Simulation summary

Task: estimate the LAK on r²SCAN geometries result for a Zn atom (bonded to 3 O; 2.52 Å from the defect) at interstitial H (charge -1; as a hydroxyl; nearest metals Zn at 2.5 Å, Zn at 2.5 Å, Zn at 3.2 Å, Ga at 3.6 Å and In at 3.6 Å) in low-density amorphous InGaZnO4 (4.75 g/cm³) (remark: such values missed their lab check; a learned potential made the glass; metals trap two of the electrons, and in HSE06 such forms are almost never as stable as charge +1).
Answer: ⁶⁷Zn quadrupole coupling constant (C_Q) 25.4 MHz